{"formula": "a-Si₄O₅N₂", "case": "reaction Si-O + HCl → Si-Cl + H-O of one molecule with one Si-O bond, local environment of one bond selected as typical: 1.64 Å long, 3 O and 1 N on the attacked Si, 2 Si on the outgoing O, whose other bond lies at 117° to it, in the pre-reaction complex", "xc": "r²SCAN+rVV10", "remark": "a learned potential made the glass", "distance of the departing oxygen atom from the attacked silicon atom [Å]": 1.64, "Si(attacked)–Cl(molecule) distance [Å]": 4.99, "internuclear distance r from the transferred H to the Cl of the attacking molecule [Å]": 1.28, "distance between the leaving-group oxygen and the transferring hydrogen [Å]": 2.67}
{"formula": "fluorosilicate glass (SiOF) with 7% F (modelled as Si36F8O68)", "case": "reaction Si-O + HBr → Si-Br + H-O of one molecule with one Si-O bond, at one 1.62 Å bond picked for a low transition state, with the attacked Si bonded to 1 F and 3 O, and the leaving O to 2 Si at an angle of 122° to the bond, at the transition state", "xc": "r²SCAN+rVV10", "remark": "the glass is a bond-switching model; the attacked bond doesn't fully break", "distance of the departing oxygen atom from the attacked silicon atom [Å]": 1.75, "Si(attacked)–Br(molecule) distance [Å]": 2.79, "internuclear distance r from the transferred H to the Br of the attacking molecule [Å]": 1.83, "distance between the leaving-group oxygen and the transferring hydrogen [Å]": 1.08}
{"formula": "low-density amorphous form of SiO₂", "case": "reaction Si-O + NH3 → Si-NH2 + H-O of one molecule with one Si-O bond, one 1.63 Å bond taken as typical, in a 136° Si–O–Si linkage with 4 O on the attacked Si and 2 Si on the leaving-group O, reactant state with the molecule nearby", "xc": "r²SCAN+rVV10", "remark": "the glass is a bond-switching model", "distance of the departing oxygen atom from the attacked silicon atom [Å]": 1.67, "Si(attacked)–N(molecule) distance [Å]": 2.05, "internuclear distance r from the transferred H to the N of the attacking molecule [Å]": 1.02, "distance between the leaving-group oxygen and the transferring hydrogen [Å]": 2.66}
{"formula": "a-HfSiO₄", "case": "reaction Si-O + HCl → Si-Cl + H-O of one molecule with one Si-O bond, Si–O site (1.6 Å, chosen for a low product energy), product: attacked Si bonded to 4 O, leaving O to 2 Si, angle 130° relative to the bond", "xc": "r²SCAN+rVV10", "remark": "a learned potential made the glass; the molecule splits at another bond first; the attacked bond doesn't fully break", "distance of the departing oxygen atom from the attacked silicon atom [Å]": 1.84, "Si(attacked)–Cl(molecule) distance [Å]": 2.10, "internuclear distance r from the transferred H to the Cl of the attacking molecule [Å]": 2.95, "distance between the leaving-group oxygen and the transferring hydrogen [Å]": 1.00}
{"formula": "SiCO glass without hydrogen (carbon content 9 at.%, represented by Si₄₂C₁₀O₆₄)", "case": "reaction Si-O + H2S → Si-SH + H-O of one molecule with one Si-O bond, at one 1.67 Å bond picked for a low transition state and for a low product, with the attacked Si bonded to 4 O, and the leaving O to 2 Si at an angle of 133° to the bond, with the molecule beside it, before it reacts", "xc": "r²SCAN+rVV10", "remark": "the glass is a bond-switching model", "distance of the departing oxygen atom from the attacked silicon atom [Å]": 1.67, "Si(attacked)–S(molecule) distance [Å]": 4.29, "internuclear distance r from the transferred H to the S of the attacking molecule [Å]": 1.34, "distance between the leaving-group oxygen and the transferring hydrogen [Å]": 3.02}
{"formula": "a-SiOₓ (x = 1.5, Si₄₄O₆₆ model)", "case": "reaction Si-O + H2 → Si-H + H-O of one molecule with one Si-O bond, at one 1.62 Å bond picked as typical, with the attacked Si bonded to 3 O and 1 Si, and the leaving O to 2 Si at an angle of 148° to the bond, with the molecule beside it, before it reacts", "xc": "r²SCAN+rVV10", "remark": "the glass is a bond-switching model", "distance of the departing oxygen atom from the attacked silicon atom [Å]": 1.62, "distance between the attacked Si and the attacking H of the molecule [Å]": 4.29, "interatomic distance between the reacting molecule's attacking H and the migrating H [Å]": 0.74, "distance between the leaving-group oxygen and the transferring hydrogen [Å]": 3.50}
{"formula": "a-Zn₂SiO₄", "case": "reaction Si-O + HCl → Si-Cl + H-O of one molecule with one Si-O bond, FS, typical bond of 1.65 Å, Si bonded to 4 O, leaving O to 1 Si and 2 Zn at 117° and 134° to it", "xc": "r²SCAN+rVV10", "remark": "a learned potential made the glass; other bonds change too; the molecule splits at another bond first; the attacked bond doesn't fully break", "distance of the departing oxygen atom from the attacked silicon atom [Å]": 1.72, "Si(attacked)–Cl(molecule) distance [Å]": 2.46, "internuclear distance r from the transferred H to the Cl of the attacking molecule [Å]": 2.64, "distance between the leaving-group oxygen and the transferring hydrogen [Å]": 1.00}